Simulation summary

Compound  Symmetry  Method  Formation energy per atom [eV/atom]
delafossite AgInO2  R-3m, rhombohedral  PBE+D3  -1.05
ZrSiS  P4/nmm, tetragonal  vdW-DF2  -1.10